non-crystalline Ga-Zn oxide of metal composition Ga:Zn = 1:2, O atom (bonded to 1 Ga and 2 Zn; 2.96 Å from the defect) at interstitial H (charge -1; as H on metal; nearest metals Zn at 1.6 Å, Zn at 1.7 Å, Zn at 2.3 Å, Zn at 2.5 Å and Ga at 2.9 Å); r2SCAN (remark: such values missed their lab check; a learned potential made the glass; usually not the lowest form at this charge); ¹⁷O quadrupole coupling constant (C_Q): 3.56 MHz; EFG asymmetry parameter η: 0.83
GaEt3 adsorbed on aminated monoclinic HfO2(001), with 3.8 bridging NH2 and 3.8 bridging OH per nm², molecular adsorption, coverage 0.95 nm⁻²; r²SCAN+rVV10 (remark: not checked against measurements; the surface is metastable, as it has a lower form); E$_{ad}$ (negative values indicate attraction to the surface): -1.28 eV
gas-phase oxidative-addition TS for RhCl(CO) + H$_{2}$S → RhH(SH)Cl(CO), on the singlet surface; ωB97X-D3(BJ); modulus of the imaginary frequency ω‡: 516 cm⁻¹; q$_{Hirshfeld}$ (first reactant fragment): 0.04 e
near-interface Hf_Zn plus H in an a-Al$_{2}$O$_{3}$/a-InGaZn$_{4}$O$_{7}$ stack, z = 2.3 Å into amorphous InGaZn$_{4}$O$_{7}$, with z = 0 at interface 1; HISS (remark: one site in one model; its depth differs with its charge; not checked against measurements); H binding energy with E$_{F}$ at the valence band edge of a-InGaZn$_{4}$O$_{7}$ (free-atom reference, positive = bound): 5.13 eV; energy released on binding a free H atom, with the Fermi level at mid-gap of amorphous InGaZn$_{4}$O$_{7}$: 3.43 eV
(0001) surface of α-Al$_{2}$O$_{3}$, hydroxylated with 15.3 bridging OH per nm², reaction O-H* + Al2Cl6 → O-Al2Cl5* + HCl (first ligand exchange), computational cell spanning 1.37 nm^2; r²SCAN+rVV10; energy of the slab's highest occupied state with respect to vacuum prior to reaction: -5.57 eV; lowest unoccupied eigenvalue of the slab prior to the step (E$_{vac}$ = 0): -0.60 eV; surface-normal dipole of the simulation cell at the TS minus that of the surface before reaction (positive outwards): -1.71 e Å
dissociation of adsorbed CH$_{3}$CH$_{2}$I into CH$_{2}$CH$_{2}$I* and H* on Ru(0001) bearing 1.3 hexafluoroacetylacetonate per nm², 1.59 nm² cell, hfac: hexafluoroacetylacetonate; r²SCAN+rVV10//rev-vdW-DF2 (remark: the same calculation in rev-vdW-DF2 missed its lab check on clean surfaces' barriers; any barrier to entering the layer is left out; a reactant or product has no intact minimum; further bonds break past the saddle); apparent activation energy relative to the gas-phase reactant: -1.62 eV
amorphous 1:4:1 indium-gallium-zinc oxide, O atom (neighbours Ga at 1.83 Å (which has 4 O), Ga at 1.90 Å (4 O), Zn at 2.00 Å (4 O); 2.4 Å from the defect) at an O vacancy (charge +2; the missing O was bonded to 2 Ga and 1 Zn; nearest metals Ga at 2.3 Å, Zn at 2.4 Å, Ga at 2.6 Å, Ga at 3.5 Å and Ga at 3.6 Å); r²SCAN with a full core hole (remark: such values missed their lab check; a learned potential made the glass); O K-edge onset energy relative to that of the same atom in the defect-free cell: 0.13 eV; O K-edge XAS centroid shift vs. the same atom in the defect-free structure: -0.21 eV
ScF$_{3}$ (bulk) [Pm-3m], etch reaction ScF3(s) + 3 Hdmae(g) → Sc(dmae)3(g) + 3 HF(g) (dmae = 2-dimethylaminoethoxide); rev-vdW-DF2//r²SCAN+rVV10 (remark: only r2SCAN+rVV10 has a lab check's verdict); overall reaction energy per atom removed: 3.30 eV
amorphous 3:1:2 indium-gallium-zinc oxide, In atom (bonded to 6 O; 3.97 Å from the defect) at interstitial H (charge -1; as H on metal; nearest metals In at 1.8 Å, Zn at 2.0 Å, Ga at 2.7 Å, In at 2.8 Å and Zn at 2.9 Å); HSE06 on r²SCAN geometries (remark: such values missed their lab check, which had only other elements; a learned potential made the glass; usually not the lowest form at this charge; includes a lasting rearrangement of the glass); C_Q (e²qQ/h) of ¹¹⁵In: 186 MHz
α-cristobalite SiO$_{2}$(101) with a single-silanol density of 4.9 nm⁻², band of the umbrella of CH3 bonded to C (mixed with the bend of CH bonded to two C and O; 5 modes per cell) at the reacting site after the step O-SiMe3* + [AlMe2(OiPr)]2 → O-Al2Me3(OiPr)2* + SiMe4 (earlier: SiMe3(NMe2) binds at O-H and loses NMe2 as HNMe2), slab model with a cell area of 1.6 nm²; PBEsol (remark: such values missed their lab check in r2SCAN+rVV10; the product may have lower forms); intensity-weighted ⟨ν̃_harm⟩: 1339 cm⁻¹
SiH3 adsorbed on Si-terminated CoSi2(111) precovered with 2.7 Me-amd per nm², 1.49 nm² cell, Me-amd: N,N'-dimethylacetamidinate; rev-vdW-DF2 (remark: the layer has a lower arrangement that the search missed); smallest bond length between Si of the adsorbate and Co of the surface: 2.31 Å; shortest bond from adsorbate Si to surface Si: 2.87 Å; longest Si-H bond length in the adsorbate: 1.52 Å
a-Al$_{2}$O$_{3}$/a-InGa$_{3}$Zn$_{2}$O$_{8}$ stack, O atom (bonded to 1 H at 1.00 Å, 1 Ga at 1.84 Å and 1 Zn at 2.02 Å; bonded to the added H; 0.7 Å into the amorphous InGa3Zn2O8 from the interface) at N on O's site with added H (charge +4; spin moment 2 μB; 0.4 Å into the amorphous InGa3Zn2O8 from the interface) in a stack; HSE06 ΔSCF (remark: atoms' shifts narrowly missed their lab check; one small model of the interface; the mean of any spin-split line; includes a wider rearrangement of the stack; an unsure alignment); O 1s chemical shift from the average binding energy in the bulk-like region of the amorphous InGa$_{3}$Zn$_{2}$O$_{8}$ in the absence of the defect: 1.82 eV
reaction SiH$_{2}$I$_{2}$* → SiHI$_{2}$* + H* on Ni-terminated δ-Ni$_{2}$Si(100) (axes b < a < c) precovered with 2.9 PF$_{3}$ per nm², periodic surface cell of 1.05 square nanometres; harmonic transition-state theory on r²SCAN+rVV10//rev-vdW-DF2 (remark: the same calculation in rev-vdW-DF2 missed its lab check on clean surfaces' barriers; the layer rearranges into a higher form than its reference, and a lower one may exist); log10 of the reverse rate constant in s⁻¹ at 300 °C, per site at unit coverages: 10.0; log₁₀ of the reaction probability per gas-surface collision at 300 °C, without blocking by the layer: 0.0
HfSi(210) surface reaction SiBrI$_{3}$* → SiBrI$_{2}$* + I* (Si-terminated slab, cell edges b < c < a); harmonic transition-state theory on rev-vdW-DF2 (remark: this method missed its lab check on barriers; it probably has a faster way to split; a reactant or product has no intact minimum); log10 of the reverse rate constant in s⁻¹ at 300 °C, per site at unit coverages: 10.8
decomposition of *SiClN(CH$_{3}$)$_{2}$ to *N(CH$_{3}$)$_{2}$ and *SiCl over ScSi(010) terminated by both Sc and Si (lattice constants c < a < b); r²SCAN+rVV10//rev-vdW-DF2 (remark: the same calculation in rev-vdW-DF2 missed its lab check; further bonds break past the saddle); energy barrier for the surface reaction from the adsorbed initial state: 0.70 eV
Hf [P63/mmc], Cd migration by the vacancy mechanism, on Hf's site, paired with a vacancy of Hf; r2SCAN (remark: this method missed its lab check on differences between solutes); E$_{a}$ for diffusion, equilibrium c$_{v}$: 3.47 eV; Q at fixed vacancy concentration: 0.95 eV
amorphous 3:2:1 indium-gallium-zinc oxide, O atom (bonded to 2 In and 1 Ga; 3.94 Å from the defect) at an O vacancy (charge 0; the missing O was bonded to 3 In; nearest metals In at 1.7 Å, In at 2.0 Å, In at 2.3 Å, Ga at 3.0 Å and Ga at 3.5 Å); r2SCAN (remark: not checked against measurements; a learned potential made the glass; with the core hole its sign may differ); O 1s binding energy shift in the initial-state approximation, relative to the O mean in the pristine film: 0.23 eV; initial-state ΔBE(O 1s) vs. the same atom without the defect: 0.14 eV
Al1 N1, $\mathrm{Y_{Al}}$–$\mathrm{Y_{Al}}$, charge -1, spin 1/2, about Cs symmetry, nucleus: Al with 4 N at 1.86 to 1.94 Å, 3.08 Å from the atom with the most spin; HSE06; local spin population from Voronoi analysis: 0.140 electrons; s contribution to the site's PAW-sphere spin magnetisation: 0.004 electrons; integrated p spin density inside the atomic PAW sphere: 0.017 electrons; d-orbital spin population in the atom's PAW sphere: 0.013 electrons
reaction Al(iPr-amd)(CH3)* → Al(iPr-amd)* + CH3* on Al/Cu-terminated η2-CuAl(001) (axes b < c < a), iPr-amd: N,N'-diisopropylacetamidinate; rev-vdW-DF2 (remark: this method missed its lab check; the barrier may be far too high, as the path may not begin at the reactant's lowest pose); energy barrier for the surface reaction from the adsorbed initial state: 1.17 eV
the reaction ZrCp2Cl* → ZrCp2* + Cl* on Si-terminated ZrSi2(021) (axes c < a < b); r²SCAN+rVV10//rev-vdW-DF2 (remark: the same calculation in rev-vdW-DF2 missed its lab check); energy barrier for the surface reaction from the adsorbed initial state: 0.76 eV
Al [Fm-3m], W_Al-N_i pair, supercell of 108 sites, pair distance 4.29 Å, 1 shared host neighbour, N with 4 neighbouring Al; RPBE on rescaled r²SCAN geometries (remark: not checked against measurements; the interaction reaches far, so further shells and periodic images may matter; may not be converged with the k-mesh); E$_{b}$ (positive if bound): 0.097 eV
oxygen vacancy in amorphous In–Ga–Zn–O (In:Ga:Zn = 2:1:3), avg. over sites; HISS (remark: a learned potential made the glass; not checked against measurements; leaves out sites that trap nothing, so probably too deep for the whole film; some of its traps are shallow in r2SCAN, and may ionise in a larger cell); charge-state transition level (0/+2) under the CBM: -0.02 eV
Ru1 Si1 [Pm-3m], vacancy-mediated rhodium diffusion, Ru-site species + V_Ru pair, chemical-potential range cut off by elemental precipitation or spontaneous vacancies, stability against other compounds not imposed; r2SCAN (remark: this method missed its lab check; an upper bound; sensitive to the numerical settings; diffusion in real samples may be far faster); activation energy of diffusion with equilibrium vacancies, Ru-rich: 4.99 eV; activation energy of diffusion with equilibrium vacancies, Si-rich: 4.72 eV
hexagonal La$_{2}$O$_{3}$ [P-3m1], $\mathrm{C_{La}}$ center, total spin moment of 1 μB in the -2 charge state and 2 μB in the -3 charge state, with a metastable structure in the -2 charge state; r2SCAN (remark: one charge is never the lowest (negative U); the same atoms are lower as another defect; such energies were too low in their lab check); vertical optical emission energy, conduction band to defect, charge -2 before capture: 0.38 eV; Franck-Condon photoionization energy for electron release from charge -3: 2.66 eV